Computed values

rhombohedral Ra4SrH10 in R-3m by r2SCAN with spin–orbit coupling -> valence-band spin splitting 0.00 meV, valence-band spin-splitting coefficient α 0.00 eV Å, magnitude of the conduction-band spin splitting 0.00 meV, linear spin-splitting coefficient of the conduction band 0.00 eV Å
tetragonal Hf5Rh4Cu in P4/mmm by r²SCAN -> interband part of Im ε(ω) at a photon energy of 0.5 eV 58, interband part of Im ε(ω) at a photon energy of 0.75 eV 45, interband part of Im ε(ω) at a photon energy of 1 eV 36, interband part of Im ε(ω) at a photon energy of 1.25 eV 22, interband part of Im ε(ω) at a photon energy of 1.5 eV 18, interband part of Im ε(ω) at a photon energy of 2 eV 9.2
monoclinic In2CrF5 in C2/m by r2SCAN+U+rVV10 -> splitting between the top valence band and the next same-spin band 0.24 eV
Ta6W2Mo in C2/m by r²SCAN -> ΔHf -0.07 eV atom⁻¹
rhombohedral MgInAs in R-3m by r2SCAN+rVV10 -> ⟨V_Bader⟩(Mg) 6.8 Å^3, ⟨V_Bader⟩(In) 29.0 Å^3, ⟨V_Bader⟩(As) 39.2 Å^3
tetragonal RbAuH3 in I4/mmm by r2SCAN shifted to the HSE06 gap -> photon energy at which the direct absorption coefficient reaches 1 μm⁻¹ 3.16 eV, calculated energy difference ΔE (absorption onset minus band gap) 0.02 eV, photon energy at which the direct absorption coefficient reaches 10 μm⁻¹ 3.20 eV, α at 589 nm (direct transitions only) 0.00 per μm, ideal PCE at 0.5 μm absorber thickness (direct transitions only) 3.1 %
C11H10Br2O3 in P21 by HSE06 -> calculated minimum direct energy gap 3.32 eV, calculated Eg (with SOC) 3.24 eV
tetragonal La6AlBi in P4/mmm by r²SCAN -> minimum La–Al interatomic distance 3.51 Å, first-neighbor distance r(La–La) 3.51 Å, minimum La–Bi interatomic distance 3.54 Å
CaAu2Sn3 in C2/m by r²SCAN -> C46 -6.9 GPa
monoclinic Rb2CuAsO4 in P2_1/m by r²SCAN -> ΔE(VB1–VB2) 0.42 eV
Mn2Fe2NiIrGa2 in P-4m2 by r²SCAN -> minimum Fe–Ga interatomic distance 2.47 Å, minimum Ni–Ga interatomic distance 2.47 Å, minimum Mn–Fe interatomic distance 2.49 Å, minimum Mn–Ir interatomic distance 2.60 Å
tetragonal Ce2Ni3OsSi4 in P-4m2 by HSE06 -> calculated band gap 0.00 eV